{"compound": "Fe5NiAl6", "space_group": "Cmmm", "system": "(010)-oriented surface, 6.0 Å film", "method": "EAM (force field)", "surface energy per unit area [J/m2]": 1.27}
{"compound": "MgRh2Si", "space_group": "Cmcm", "system": "(001) surface, 17.5 Å film", "method": "hybrid DFT (HSE06)", "remark": "doubtful: it includes the strain energy of another functional's geometry", "surface energy per unit area [J/m2]": 1.90}
{"compound": "Cs2ZnSnTe4", "space_group": "I-42m", "system": "(100) surface, 13.5 Å film", "method": "hybrid DFT (HSE06)", "surface energy per unit area [J/m2]": 0.15}
{"compound": "GdFe2B2", "space_group": "I4/mmm", "system": "(101)-oriented surface, 10.0 Å film", "method": "SevenNet-0 (machine-learned potential)", "surface energy per unit area [J/m2]": 1.89}
{"compound": "Sc3Mo4", "space_group": "I4/mmm", "system": "(101)-oriented surface, 9.4 Å film", "method": "DFT (PBEsol)", "surface energy per unit area [J/m2]": 2.29}
{"compound": "Bi5Se8", "space_group": "F-43m", "system": "(001) surface, 6.0 Å film", "method": "DFT (r2SCAN)", "surface energy per unit area [J/m2]": 0.15}
{"compound": "ZrCr6Ge6", "space_group": "P6/mmm", "system": "(10-11)-oriented surface, 7.6 Å film", "method": "DFT (r2SCAN)", "remark": "doubtful", "surface energy per unit area [J/m2]": 1.30}
{"compound": "YGaSe2", "space_group": "R-3m", "system": "(11-20)-oriented surface, 6.0 Å film", "method": "WC", "remark": "doubtful: it includes the strain energy of another functional's geometry", "surface energy per unit area [J/m2]": 0.86}
{"compound": "Y5HfP6", "space_group": "C2/m", "system": "(010) surface, 5.9 Å film", "method": "DFT (PBEsol)", "surface energy per unit area [J/m2]": 1.66}
{"compound": "Ca3Pd2Ga3Ge", "space_group": "P-62m", "system": "(10-10)-oriented surface, 6.3 Å film", "method": "PET-OMAD-S (machine-learned potential)", "surface energy per unit area [J/m2]": 0.91}
{"compound": "MgNbPt2", "space_group": "P4/mmm", "system": "(110) surface, 6.1 Å film", "method": "DFT (PBEsol)", "surface energy per unit area [J/m2]": 2.10}
{"compound": "Zr3Ti3GeSi2", "space_group": "P-62m", "system": "(10-10)-oriented surface, 18.2 Å film", "method": "DFT (PBEsol)", "surface energy per unit area [J/m2]": 2.55}
{"compound": "VPd3", "space_group": "P63/mmc", "system": "(0001)-oriented surface, 8.8 Å film", "method": "SevenNet-l3i5 (machine-learned potential)", "surface energy per unit area [J/m2]": 1.15}
{"compound": "AuAgCu2", "space_group": "Pmmm", "system": "(110) surface, 8.8 Å film", "method": "hybrid DFT (HSE06)", "remark": "doubtful: it includes the strain energy of another functional's geometry", "surface energy per unit area [J/m2]": 1.01}
{"compound": "CoNi5", "space_group": "P-6m2", "system": "(11-20) surface, 3.7 Å film", "method": "DFT (PBEsol)", "surface energy per unit area [J/m2]": 2.75}
{"compound": "Zr2TaFe", "space_group": "P4mm", "system": "(110)-oriented surface, 6.6 Å film", "method": "DFT (r2SCAN)", "surface energy per unit area [J/m2]": 1.88}